First-principles data

NbAl3 (I4/mmm, tetragonal), He at an interstitial site (He_i), most stable site, He next to 5 Al by r2SCAN meta-GGA => d_min(He-Al) 1.75 angstrom, He offset from the nearest ideal Al position 1.29 angstrom
Al (Fm-3m, cubic), He bound to a monovacancy, He next to 12 Al by r2SCAN meta-GGA => d_min(He-Al) 2.83 angstrom, distance from He to the nearest ideal Al lattice site (vacant) 0.00 angstrom